First-principles data

HSE06 on r2SCAN geometries run on amorphous phase of In-Ga-Zn-O with 5:1:6 cation stoichiometry, O atom (neighbours Ga at 1.86 Å (which has 4 O), In at 2.12 Å (5 O), In at 2.28 Å (6 O), In at 2.47 Å (5 O); 2.33 Å from the defect) at interstitial H (charge -1; as H on metal; nearest metals In at 1.9 Å, Zn at 1.9 Å, Zn at 2.4 Å, In at 2.5 Å and Ga at 3.2 Å) (remark: such values missed their lab check; a learned potential made the glass; usually not the lowest form at this charge) finished: ¹⁷O quadrupolar coupling constant C_Q = 4.81 MHz, EFG asymmetry parameter η = 0.35
DFT-r2SCAN run on amorphous phase of In-Ga-Zn-O with 3:1:1 cation stoichiometry, O atom (bonded to 3 In and 1 Ga at 1.87 to 2.22 Å), undefected host, quenched structure no. 3 (remark: such values missed their lab check; a learned potential made the glass; the sign means little, as η is near 1) finished: ¹⁷O quadrupolar coupling constant C_Q = 2.31 MHz, EFG asymmetry parameter η = 0.98
DFT-HSE06 run on alpha-Al2O3, Br incorporated on the O sublattice (BrO), total magnetization (μB): 2 for q = +3, 1 for q = +2 (remark: one charge is never the lowest (negative U); the spin is unsure; such values missed their lab check) finished: PL band width W(0 K) for electron capture by the +3 state = 0.59 eV
HSE06 on r2SCAN geometries run on amorphous phase of In-Ga-Zn-O with 4:2:3 cation stoichiometry, In atom (bonded to 4 O at 2.03 to 2.15 Å), undefected host, quenched structure no. 6 (remark: such values missed their lab check, which had only other elements; a learned potential made the glass) finished: C_Q (e²qQ/h) of ¹¹⁵In = -237 MHz
DFT (LDA) run on scandium-doped ZrO2 in the polar Pca2_1 phase, Sc on 6.25% of cation sites with compensating V_O on 1.56% of O sites, (111) film, biaxial strain ε = 0%, one quasi-random cation arrangement in a Zr30Sc2O63 cell (remark: not checked against measurements) finished: mean static relative permittivity at constant strain = 24.5, out-of-plane static dielectric constant at fixed strain = 24.3, tr(ε∞)/3 = 5.44, long-axis (a) static dielectric constant, strain-clamped = 21.0, static relative permittivity εr along the b axis at constant strain = 26.0, static dielectric tensor component ε33 at fixed strain, with 3 along the polar axis c = 26.6
ωB97M-V with measured sublimation enthalpies and rev-vdW-DF2's formation energy of the solid run on reaction 5/6 [Al(N(CH3)2)3]2(g) + 1/2 [CoCl2]2(g) → CoAl(s) + 2/3 AlCl3(g) + 5 CH3NCH2(g) + 5/2 H2(g) (remark: this method missed its lab check) finished: ΔHr at 298 K = 5.28 eV
r2SCAN+rVV10 run on bare Mo(110) surface, reaction ZnEt2 → C4H9Zn* + H* (by C-H scission; ZnEt2 = diethylzinc) at a full inhibitor layer of aniline (bound by aniline → C6H6N* + ½ H2; 2.6 per nm²), 1.54 nm² supercell (remark: not checked against measurements; the inhibitors move aside, over an unknown barrier) finished: transition-state energy relative to the separated reactants = 1.22 eV, Ea from the adsorbed state = 1.87 eV, change in transition-state energy on inhibition, inhibited minus uninhibited, most favourable site on each surface = 2.94 eV, ΔE_rxn (separated reactants → adsorbed products) = 0.82 eV
HSE06 (partly with r2SCAN force constants) + T-matrix and Boltzmann transport run on zinc-blende BN, Ta incorporated on the B sublattice (TaB), charge state +2, free-carrier scattering neglected, defect concentration 1 × 10²⁰ cm⁻³ (remark: the same calculation in r2SCAN missed its lab check on dopants that give free carriers; the defect's scattering is probably a little low; from a small supercell, whose images affect the defect strongly) finished: phonon thermal conductivity at 300 K with defect-induced force-constant changes but no mass difference = 330 W/mK